First-principles data

When a (001) superlattice of rutile TiO2 and GeO2 (3 and 1 cation planes in turn, stress-free, space group Amm2, the ideal rutile cell's axes a ≤ b) is calculated with GGA-PBEsol (remark: the same calculation in PBEsol on the r2SCAN+rVV10 structure missed its lab check), the optical relative permittivity parallel to a is 6.27, the electronic dielectric constant ε∞ along b is 6.27 and the high-frequency dielectric constant along c is 7.56.

We ran DD-RSH-CAM on W on Al's site in ScAl7N8 [Cm] (an ordered alloy, on the 2a site with 4 N neighbours at a mean 1.91 Å) and found that its photoluminescence linewidth at 300 K for recombination of a conduction-band electron with the defect in charge state +2 is 0.65 eV.

We ran HSE06 on r2SCAN geometries on an O atom (bonded to 2 In and 2 Zn; 3.18 Å from the defect) at interstitial H (charge -1; as H on metal; nearest metals In at 1.8 Å, Ga at 1.8 Å, Zn at 2.8 Å, Ga at 3.0 Å and In at 3.1 Å) in amorphous In-Ga-Zn oxide (In:Ga:Zn = 2:3:1) (remark: such values missed their lab check; a learned potential made the glass; usually not the lowest form at this charge) and found that its ¹⁷O quadrupole coupling constant (C_Q) is 2.74 MHz.

When an isolated system of one neutral krypton atom and one neutral antimony atom (lowest electronic state found, unrestricted calculation) is calculated with scalar-relativistic r2SCAN, the net unpaired electron count at an internuclear distance of 3.5 Å is 3 and the net unpaired electron count at an internuclear distance of 3.75 Å is 3.

We ran r2SCAN+rVV10//rev-vdW-DF2 on SiCl-covered Si-terminated CoSi₂(111) (simulation cell of 1.12 nm² in the surface plane) (remark: not checked against measurements) and found that its average formation energy ΔE_form per adsorbed species at 0.9 adsorbates/nm², with gaseous SiH₄, HCl and H₂ as references is -1.78 eV, its average formation energy ΔE_form per adsorbed species at 5.4 adsorbates/nm², with gaseous SiH₄, HCl and H₂ as references is -1.82 eV, its average formation energy ΔE_form per adsorbed species at 8.1 adsorbates/nm², with gaseous SiH₄, HCl and H₂ as references is -1.79 eV and its average formation energy ΔE_form per adsorbed species at 9.9 adsorbates/nm², with gaseous SiH₄, HCl and H₂ as references is -1.24 eV.

We ran r2SCAN-D4//ωB97X-D3(BJ) on gaseous TiMe4 (name: tetramethyltitanium) (remark: not checked against measurements) and found that its vertical ionization energy is 9.01 eV, its adiabatic ionization energy (AIE) including structural rearrangement of the cation is 7.27 eV, its vertical electron affinity is 0.04 eV, its EA (adiabatic) is 0.40 eV and its first VDE of the corresponding monoanion is 0.71 eV.

When dissociation of adsorbed SiHCl₃ into SiCl₃* and H* on Si-terminated NbSi₂(101̄2) is calculated with harmonic transition-state theory on rev-vdW-DF2 (remark: this method missed its lab check on barriers; the saddle is mainly another motion than the bond's breaking), the base-10 logarithm of the forward reaction rate constant in s⁻¹ at 200 °C is 10.8, the base-10 logarithm of the forward reaction rate constant in s⁻¹ at 300 °C is 11.0, the base-10 logarithm of the forward reaction rate constant in s⁻¹ at 400 °C is 11.1, the log10 kb (s⁻¹ per site, unit coverages) at 300 °C is 3.0 and the log10 of the reactive uptake coefficient per gas-surface collision at T = 300 °C is -1.9.

When a C atom (in C3H9Si; bonded to 3 H and Si; C-Si 1.90 Å) of the adsorbed product of the step SiMe3Cl → SiMe3* + Cl* on bare alpha-Al₂O₃ (0001) (at a coverage of 0.73/nm²) is calculated with HSE06 ΔSCF on r2SCAN+rVV10 geometries (remark: its lab check passed, but had no case like this; the product may have lower forms), the C 1s XPS binding energy referred to the vacuum level of the surface before adsorption and calibrated to a single measured peak is 289.53 eV.

When the gas-phase dissociative ionization e⁻ + Mg(OMe) → Mg + OCH3⁺ (rearranged) + 2 e⁻ is calculated with PBE0-D3(BJ)//ωB97X-D3(BJ) (remark: not checked against measurements), the 0 K thermochemical threshold energy is 9.75 eV.

When the reaction O-H* + Ru(EtCp)2 → O-Ru(EtCp)* + EtCpH (Ru(EtCp)2 = bis(ethylcyclopentadienyl)ruthenium) at a full inhibitor layer of butanethiol (bound by BuSH + OH* → C4H9S* + H2O; 3.3 per nm²), less one molecule per cell, on amorphous HfO2 with 6.7 OH per nm² (1.19 nm² cell) is calculated with rev-vdW-DF2//r2SCAN+rVV10 (remark: not checked against measurements; a lower path may exist; one patch of a glass that a learned potential made), the ETS relative to the separated reactants is 1.28 eV, the Ea from the adsorbed state is 2.27 eV and the TS energy on the inhibited surface relative to that on the uninhibited surface, each at its best site is 0.46 eV.

When an O atom (neighbours Zn at 1.88 Å (which has 4 O), Zn at 1.95 Å (4 O), In at 2.12 Å (5 O)) in a-InGaZnO (In:Ga:Zn = 1:3:2) (no defects, quench #2, broadening = 1 eV, energy calibrated to expt. ZnO peak) is calculated with LAK with a full core hole on r2SCAN geometries (remark: such values missed their lab check; a learned potential made the glass), the 5th peak energy in O K-XANES (of 5 peaks) is 545.1 eV.

When lithium replacing zirconium in monoclinic ZrO₂ (μ_tot(q = 0) = 1 μB, μ_tot(q = -1) = 0 μB) is calculated with HISS (remark: the host also self-traps holes; from an extrapolated curve; such barriers missed their lab check, and real ones can be far lower), the classical hole capture barrier at charge -1 from the configuration coordinate diagram is 0.03 eV.

When tetragonal CaNi₂Si₂ [I4/mmm] (r²SCAN geometry) is calculated with HSE06 + Boltzmann transport with a constant mean free path (remark: not checked against measurements), the orbital MR (B ⊥ I, Bλ = 100 T nm, three-axis average) is 1.2 %, the orbital MR (B ⊥ I, Bλ = 1000 T nm, three-axis average) is 32 %, the three-axis-averaged longitudinal orbital magnetoresistance at Bλ = 100 T·nm is 0.64 % and the three-axis-averaged longitudinal orbital magnetoresistance at Bλ = 1000 T·nm is 17 %.

We ran r2SCAN+rVV10 on sphalerite-structure GaN:(Ca,Zr) with 25 at.% Ca and 25 at.% Zr relative to all cations (fully relaxed Ga₂₄Ca₁₂Zr₁₂N₄₈ supercell, one special quasi-random structure) (remark: not checked against measurements) and found that its relative energy (wurtzite phase = 0) is 111.4 meV per formula unit.

We ran LAK on r2SCAN geometries on a Ga atom (neighbours O at 1.85, 1.87, 1.96 and 2.24 Å; nearest metal Ga at 2.89 Å; 1.81 Å from the defect) with the most spin in its sphere at an O vacancy (charge +1; the missing O was bonded to 2 Ga and 1 Zn; nearest metals Ga at 1.8 Å, Ga at 1.9 Å, Zn at 2.6 Å, Ga at 3.5 Å and Ga at 3.8 Å) in amorphous oxide of Ga and Zn in the atomic ratio 1:1 (remark: not checked against measurements; a learned potential made the glass; the isotropic part lacks core polarization; this form is never the stable one in HSE06) and found that its ⁶⁹Ga isotropic HFC constant is 1235 MHz, its ⁶⁹Ga principal hyperfine coupling (smallest in magnitude) is 1178 MHz, its intermediate-magnitude principal value of the ⁶⁹Ga hyperfine tensor is 1180 MHz and its principal value of A(⁶⁹Ga) with the largest magnitude is 1348 MHz.

When the gas-phase dissociative electron attachment e⁻ + PFBr2 → PFBr⁻ + Br is calculated with B2GP-PLYP-D3(BJ)//ωB97X-D3(BJ) (remark: not checked against measurements), the 0 K thermochemical threshold energy is 1.44 eV.